Computed values

At the r2SCAN meta-GGA level, Ta4Pt intermetallic (R-3m) shows a calculated band gap of 0.00 eV.
According to LDA (VWN), Zr2Pd4HgAu intermetallic (Cmmm) (remark: doubtful: it includes the strain energy of another functional's geometry) has an energy of mixing from ZrPd2Au and ZrPd2Hg in the I4/mmm structure of -3.052 meV/atom.
According to r2SCAN meta-GGA, Sc2CrN3 (scandium chromium nitride) (I4/mmm) (on the lattice of Sc2TiN3) has a mean distance to the nearest neighbour of 2.134 Å and a mean distance from the Cr site to its 6 nearest neighbours of 2.178 Å.
At the N12 level, Sb3GaN2As2 (Cmm2) (on the lattice of In3GaN2As2) shows a density of states within about 0.2 eV of the Fermi level of 0.316 states/eV per atom.
According to DFT (PBEsol), AgAlO2 (silver aluminium oxide) (Pna2_1) has a formation energy of -1.88 eV/atom.
According to HSE06 hybrid DFT, ordered In0.2Ga0.8P0.2As0.8 (R3m) has a volume of 23.5 Å³/atom.
At the r²SCAN-L level, TiCuGe (titanium copper germanide) (P-62m) shows a density of states within about 0.2 eV of the Fermi level of 0.866 states/eV per atom.
At the PET-OMat-S (machine-learned potential) level, Zr2PdSb3 (zirconium palladium antimonide) (P-4m2) (-1.5% biaxial strain in the (001) plane) shows a lowest optical phonon at the zone centre (negative if imaginary) of 73.38 cm⁻¹.
At the SOGGA level, Mg3BeSe4 (magnesium beryllium selenide) (P-43m) shows a hole mass (harmonic mean over directions) of 0.510 m_e, a shear modulus (Hill average) of 19.26 GPa, a Young's modulus (Hill average) of 51.76 GPa, a highest zone-centre vibration of the computed cell of 450.9 cm⁻¹, an energy of mixing from MgSe and BeSe in the F-43m structure of 42.15 meV/atom and a Poisson's ratio (Hill average) of 0.344.
At the HSE06 hybrid DFT level, Cd3Te2Se (Cm) shows a calculated band gap of 1.27 eV.
At the mBEEF level, NaBi2TaO6 (sodium bismuth tantalum oxide) (R3) (+3% biaxial strain in the (10-10) plane) shows a calculated smallest direct gap of 3.539 eV.
At the HSE06 hybrid DFT level, TiRhAs (titanium rhodium arsenide) (F-43m) shows a calculated smallest direct gap of 2.370 eV.
According to HSE06 hybrid DFT, W2B3 (Imm2) has a calculated band gap of 0.00 eV.
At the DFT-LDA level, ZrSn2S6 (zirconium tin sulfide) (R-3) shows a volume of 21.6 Å³/atom.
At the DFT (PBEsol) level, rutile (titanium(IV) oxide) (+3.6% shear strain between [110] and [001]) shows an energy relative to the unstrained cell of 5.021 meV/atom and a shear stress of 4.321 GPa.
According to DFT (PBEsol), ordered Mg0.5Zn0.5SnTe2 (C2/m) has a density of states within about 0.2 eV of the Fermi level of 0.232 states/eV per atom.